Calculated properties

| Crystal | Symmetry | System | Theory | ΔEf [eV] |
|---|---|---|---|---|
| trigonal Cd3SSe2 | P3m1, trigonal | V_Cd[0] (site 3 of 6), 36-atom cell, from the pure elements | DFT (PBEsol) | 3.89 |